Computed values

Formula; Space group; Theory; Result; experiment
Tl3UF7; No. 8; r2SCAN+U; "energy above the convex hull 20 meV/atom; D_calc 7.27 g/cc"; -
Ba3SrNi; No. 9; r2SCAN+rVV10; "elastic constant C44 9.1 GPa; elastic constant C55 9.3 GPa; elastic constant C66 4.4 GPa; elastic constant C15 0.9 GPa; elastic constant C25 0.5 GPa; elastic constant C35 1.4 GPa"; -
CaCoNpO6; No. 163; r2SCAN+U shifted to the HSE06 gap; "n∞ 2.21; high-frequency dielectric constant 4.89; RI at 589 nm 2.31; static electronic birefringence 0.225; Δn at 589 nm 0.254; photon energy at which the direct absorption coefficient reaches 1 μm⁻¹ 2.78 eV"; -
Ba2In4Ga3Ge; P-4m2; r²SCAN; "average partial charge on barium by Bader partitioning 1.26 e; average partial charge on indium by Bader partitioning -0.12 e; average partial charge on gallium by Bader partitioning -0.46 e; average partial charge on germanium by Bader partitioning -0.66 e"; -
Ba4RhI4; C2/m; r2SCAN+rVV10; "PDOS(EF) of barium 5d orbitals per eV per atom of Ba 0.52; PDOS(EF) of rhodium 4d orbitals per eV per atom of Rh 0.052; PDOS(EF) of iodine 5p orbitals per eV per atom of I 0.030"; -
Ag2VO3F; No. 14; r²SCAN; "b-axis hole effective mass 2.6 m_0; hole effective mass along a direction 14° from [10−1] 3.1 m_0; valence-band hole effective mass at an angle of 31° to the reciprocal axis a* 6.3 m_0"; -
CePt2Si2; No. 129; r²SCAN; mean atomic volume 17.8 A^3/atom; -
TiTa4Ir5; P4/mmm; r²SCAN; mean interband ε″ (800–2500 nm) 20; -
K2ScCrSe4; No. 10; r2SCAN+rVV10; "absolute value of eQV_zz/h at the chromium nucleus 2.08 MHz; frequency of the uppermost Cr NQR line 1.05 MHz"; -
Ce2WMoN6; No. 14; r²SCAN; "nearest-neighbour bond length d(W–N) 2.00 Å; nearest-neighbour bond length d(Mo–N) 2.02 Å; nearest-neighbour bond length d(Ce–N) 2.38 Å"; -
La2Pd4Ga3; No. 64; r²SCAN; "reflectance at 450 nm 47 %; reflectance at 550 nm 50 %; reflectance at 633 nm 54 %; reflectance at 650 nm 55 %"; -
YTiFe11C; No. 44; r²SCAN; "local magnetic moment on Y -0.17 μ_B; local magnetic moment on Ti -1.04 μ_B; local magnetic moment on C -0.15 μ_B"; -
PdGe; No. 194; r²SCAN; "interband ε2 at 0.5 eV 34; interband ε2 at 0.75 eV 30; interband ε2 at 1 eV 29; interband ε2 at 1.25 eV 22; interband ε2 at 1.5 eV 15; interband ε2 at 2 eV 11"; -
SrAu10Sn; No. 47; r²SCAN; "unscreened plasma energy of the conduction electrons 4.71 eV; lowest unscreened intraband plasma energy over electric-field directions 4.23 eV; plasmonic figure of merit −ε′/ε″ at 633 nm 0.70; absorptance averaged over the solar spectrum in the opaque limit 34 %; fraction of daylight transmitted by a 10-nm-thick film 34 %; energy width ΔE of the hyperbolic window 0.00 eV"; -
CuSiF6·4H2O; No. 14; r2SCAN+rVV10; "energy above the convex hull 0.0 meV/atom; E_coh per atom 4.06 eV atom⁻¹; D_calc 2.75 g/cc"; density = 2.56 g/cm³
B20 OsSi; -; r2SCAN shifted to the HSE06 gap; "direct absorption coefficient at 589 nm 20 per μm; theoretical maximum power conversion efficiency of a 0.5 μm thick solar cell from direct absorption 31.1 %"; -